Within RPBE//rev-vdW-DF2, the reaction CH3Br* → CH3* + Br* on Si/Ti-terminated C54-TiSi2(131) (axes a < b < c) is found to have an activation barrier relative to the adsorbed reactant of 0.66 eV and a transition-state energy referenced to the vapor-phase reactant of 0.26 eV. Within optB88-vdW//rev-vdW-DF2, the reaction Ir(cyclo[CCH2CH2CHCHCH2CH2CH])(MeCp)* → Ir(MeCp)* + cyclo[CCH2CH2CHCHCH2CH2CH]* on Ir(111) precovered with 3.7 N per nm² (1.61 nm² cell) (remark: the same calculation in rev-vdW-DF2 missed its lab check on clean surfaces' barriers; DFT didn't follow the whole path; the clean surface's cell may differ in width; the clean surface's value is doubtful) is found to have a ΔEa,app (covered − clean), with gas-phase reference states of 0.78 eV. Mn diffusing by the vacancy mechanism in Ni₂Al₃ in P3̄m1, #164 (on Ni's site, paired with a vacancy of Ni, rich limits set by the pure elements or spontaneous vacancies, ignoring other compounds) was studied in optB86b-vdW on r2SCAN geometries (remark: the same calculation in r2SCAN missed its lab check; the whole cell distorts, so it may depend on the cell's size; diffusion in real samples may be far faster), where its diffusion activation energy at the equilibrium vacancy concentration under Ni-rich conditions equals 4.18 eV and its diffusion activation energy at the equilibrium vacancy concentration under Al-rich conditions equals 2.64 eV. Al on La's site next to F on O's site in hexagonal La2O3 in P-3m1 (charge +1, on the O site with 6 La at 2.73 Å, atom: F with 5 La at 2.56 to 2.88 Å and 6 O at 2.95 to 3.21 Å, part of the defect) was studied in PBEsol ΔSCF on r2SCAN geometries (remark: such values missed their lab check, which had only other elements), where its F 1s core-level binding energy shift relative to substitutional F on the O site in charge state +1 equals -0.31 eV. Within ωB97M-V/C-PCM//B3LYP-D4, the aqueous oxidation of the Ge-H bond of Ge(GeH3)3-H (a cluster model of germanium) by peracetic acid with HF (3 further explicit waters, etchant at 1 mol/L, its parts already together, one-step oxidation) (remark: this method missed its lab check; the change with temperature is unreliable; B3LYP-D4 and ωB97M-V disagree, so the saddle may be misplaced; probably too high, as this functional overestimates saddles with a long O-O bond; ωB97M-V's barriers for Ge and SiGe are far above those from measured etch rates) is found to have a per-bond log10 TST rate (rate in s⁻¹) for 1 M preassociated etchant at T = 80 °C of -8.8. Within r2SCAN + one-dimensional multiphonon theory with HSE06 coupling, Se on Si's site next to interstitial Cl in diamond cubic Si in Fd-3m (net spin 0 μB at charge +1 and 1 μB at charge 0) (remark: it has rearranged away from the named sites; depends on the cell's size; other routes probably dominate; near or past the s-wave limit, so it only shows fast capture; such values missed their lab check badly, and real capture can be far faster) is found to have a direct multiphonon electron capture cross-section at room temperature, charge state +1 of 1.5e-13 cm². Hf₀.₅Zr₀.₅O₂ in the tetragonal P42/nmc phase with 3.12% germanium and 3.12% cerium substitution on the cation sublattice (stress-free, one quasi-random Hf15Zr15GeCeO64 cell) was studied in r2SCAN+rVV10 (remark: not checked against measurements), where its short lattice constant of the pseudocubic cell equals 5.070 angstrom, its intermediate-length cell edge in the pseudocubic setting equals 5.075 angstrom and its largest pseudocubic lattice parameter equals 5.195 angstrom. interstitial H in amorphous In-Sn-Zn oxide (In:Sn:Zn = 1:1:1) (150-atom sample no. 4) was studied in r2SCAN + transition-state theory (remark: a learned potential made the glass; not checked against measurements), where its ratio of proton to deuteron diffusivity at 100 °C equals 1.1, its ratio of proton to deuteron diffusivity at 200 °C equals 1.1, its ratio of proton to deuteron diffusivity at 300 °C equals 1.1 and its ratio of proton to deuteron diffusivity at 400 °C equals 1.2. Within HSE06-D3//r2SCAN+rVV10, ZrCl₄ adsorbate on OCH₃-modified α-cristobalite SiO₂(101) (OCH₃: 4.9 nm⁻²) (coverage 0.61 per nm², intact) (remark: not checked against measurements; distant slab atoms move, so it may depend on the cell's size) is found to have an E_ads (negative for stable adsorption) of -1.06 eV. Within DFT-HSE06, the Li-Li pair (Li_Zn–Li_Zn) in indium gallium zinc oxide in P2/m, #10 (Ga and Zn ordered in rows, charge -1, spin 1/2, about Cs symmetry, nucleus: Ga with 5 O at 1.88 to 2.12 Å, 1.89 Å from the atom with the most spin) (remark: the isotropic part lacks core polarization) is found to have an isotropic hyperfine parameter a(⁶⁹Ga) of -103 MHz and a dipolar hyperfine coupling T(⁶⁹Ga) (A∥ = A_iso + 2T) of -1.05 MHz. Within r2SCAN+rVV10, a free-standing brookite TiO₂ nanosheet with (210) faces and 4 cation layers (indexed on a 9.2 × 5.4 × 5.1 Å cell, with 4 H2O taken up on each face per 73 Å² cell) (remark: this method missed its lab check) is found to have a surface energy per unit area (mean of both faces, relative to the crystal and free H2O at 0 K) of -0.04 J/m2 and a ΔE_ads per H₂O vs. the bare slab (exothermic if negative) of -1.302 eV. Within DD-r2SCAN + one-dimensional multiphonon theory with HSE06 coupling, Ru on Ti's site in tetragonal SrTiO3 in I4/mcm (net spin 2 μB at charge +2 and 3 μB at charge +1) (remark: a lower electronic state was found; the carrier changes its orbital on the way; depends on the cell's size; may include a distortion of the host itself; from an extrapolated curve; such values missed their lab check badly, and real capture can be far faster) is found to have a direct MPE hole capture cross section at room temperature (initial charge +1) of 1.4e-16 cm². An O vacancy (charge 0; 3.4 Å into the amorphous SiO2 from the interface; nearest its centre are Si at 1.4 Å, Si at 1.4 Å and O at 2.4 Å) in a stack of SiO₂/Si(110) stack was studied in PBEsol on HSE06 geometries (remark: atoms' shifts narrowly missed their lab check; one small model of the interface), where its defect-induced initial-state ΔEB(Si 2p) for one atom at a distance of 4.1 Å from the defect center equals -0.02 eV. C on O's site next to Y on Al's site in α-Al2O3 in R-3c (charge +3, C1 symmetry, local vibrational mode: the highest of 2, mainly a stretch of O-C) was studied in HSE06 at r2SCAN's lattice (remark: its lab check passed, but had no case like this), where its vibrational frequency in the harmonic approximation equals 1166 cm-1. the reaction Si2H6* → 2 SiH3* on Ru/Si-terminated CsCl-type RuSi(110) precovered with 3.1 PF3 per nm² (0.97 nm² cell) was studied in r2SCAN+rVV10//rev-vdW-DF2 (remark: the same calculation in rev-vdW-DF2 missed its lab check on clean surfaces' barriers; the barrier may be too low, as DFT didn't follow the whole path), where its reverse activation barrier from the separately adsorbed products equals 1.23 eV, its transition-state energy referenced to the vapor-phase reactant equals -1.48 eV and its ΔEa,app (covered − clean), with gas-phase reference states equals 0.59 eV. Si-doped polar orthorhombic Hf₀.₇₅Zr₀.₂₅O₂ (Pca2₁) with Si on 3.12% of cation sites (stress-free, one quasi-random Hf23Zr8SiO64 cell, uniform polarization reversal with oxygen crossing the cation planes, through Pbcm) was studied in DFT-PBEsol (remark: the same calculation in r2SCAN+rVV10 missed its lab check; real films switch at far lower fields), where its Ec (intrinsic, max. path slope, forward) equals 22.3 MV/cm and its intrinsic Ec from the steepest slope of the path (backward) equals 18.9 MV/cm.